{"formula": "WNbO4", "sg": "Cmmm", "xc": "MACE-MPA-0 (machine-learned potential)", "remark": "doubtful: it relaxed to a cell whose proportions differ from the given one's by over 8%", "volume [Å³ per atom]": 13}
{"formula": "Nb₂AsP", "sg": "Cc", "xc": "MACE-MPA-0 (machine-learned potential)", "lowest optical phonon at the zone centre (negative if imaginary) [cm⁻¹]": 119.8}
{"formula": "Co₂Au₃In₃", "sg": "P3m1", "xc": "DFT (LDA)", "net moment [μB per atom]": 0.3}
{"formula": "Cd₅S₂Se₂Te", "sg": "I4̄m2", "case": "at 2 GPa", "xc": "PET-MAD-S 1.6 (machine-learned potential)", "volume [Å³ per atom]": 28}
{"formula": "WSTe", "sg": "P3̄m1", "xc": "PBE+D3(BJ)", "remark": "without LO-TO splitting", "top optical phonon [cm⁻¹]": 400}
{"formula": "In₂Ga₂SSe₃", "sg": "P3m1", "case": "+2% biaxial strain in the (0001) plane, other dimensions held", "xc": "MACE-MPA-0+D3(BJ) (machine-learned potential)", "energy relative to the unstrained cell [meV/atom]": 6.707, "mean in-plane stress, positive in tension [GPa]": 1.918}
{"formula": "Bi2TeSe", "sg": "P3m1", "case": "+2.25% biaxial strain in the (0001) plane, other dimensions held", "xc": "GFN1-xTB (tight binding)", "energy relative to the unstrained cell [meV/atom]": 12.67, "mean in-plane stress, positive in tension [GPa]": 2.847}
{"formula": "Cs₂NaLaCl₆", "sg": "P4/mmm", "case": "at 6 GPa", "xc": "DFT (LDA)", "remark": "doubtful", "hole mass (harmonic mean over directions) [m_e]": 2.921}